Computed values

crystal & symmetry & case & theory & remark & result \\
\hline
amorphous InGaZnO4 (a-InGaZnO4) & - & O atom (bonded to 1 In, 1 Ga and 1 Zn; to 1 In and 2 Ga without the defect; 1.50 Å from the defect) at interstitial H (charge -1; as a hydroxyl; nearest metals Ga at 2.2 Å, Ga at 2.5 Å, Ga at 2.7 Å, Zn at 2.8 Å and In at 3.0 Å) & r2SCAN & such values missed their lab check; a learned potential made the glass; metals trap two of the electrons, and in HSE06 such forms are almost never as stable as charge +1; includes a lasting rearrangement of the glass & C_Q(¹⁷O) 3.58 MHz; quadrupole asymmetry parameter η 0.49 \\
α-cristobalite SiO2(101) with 4.9 single silanols per nm² & - & reaction O-WF5* + Si2H6 → O-WHF4* + SiH2(SiH3)F (ligand swap with a co-reactant; following O-H* + WF6 → O-WF5* + HF; the grafted W is bonded to one O of the surface), 1.63 nm² cell & transition-state theory on HSE06-D3(BJ)//r2SCAN+rVV10 & not checked against measurements & decadic logarithm of the rate per available site in 1/s, from the gas phase over the barrier, at 1 Torr and 100 °C -9.2; decadic logarithm of the rate per available site in 1/s, from the gas phase over the barrier, at 1 Torr and 200 °C -7.1; decadic logarithm of the rate per available site in 1/s, from the gas phase over the barrier, at 1 Torr and 300 °C -5.7; decadic logarithm of the rate per available site in 1/s, from the gas phase over the barrier, at 1 Torr and 400 °C -4.7; log10 of the rate coefficient in s⁻¹ for crossing the barrier out of the adsorbed state at 100 °C -3.9; log10 of the rate coefficient in s⁻¹ for crossing the barrier out of the adsorbed state at 200 °C -0.7 \\
Ru & P6_3/mmc, hexagonal & Al impurity & r2SCAN & this method missed its lab check on differences between solutes & equilibrium vacancy-mechanism diffusion activation energy Q, measured from its lowest-energy site 4.71 eV \\
Si & Fd-3m, cubic & (100) cleavage through a layer of substitutional Ge on Si sites, Ge at the cleaved surface after relaxation, Ge areal density 1.69 nm⁻², i.e. 1 per 4 in-plane primitive cells, uncharged cell, interlayer spacing 1.36 Å at the cut & r2SCAN & on a k-mesh that may miss the band edges & calculated slab band gap including surface states 0.25 eV \\